According to r²SCAN, PdNi7Ge4 in P-3m1 has a theoretical density of 9.351 g/cm³, a mean nearest-neighbour distance of 2.388 Å, an a-axis lattice constant of 3.998 Å, a length of lattice vector c of 10.36 Å and an avg. NN distance at the Pd site (14 neighbors) of 2.718 Å.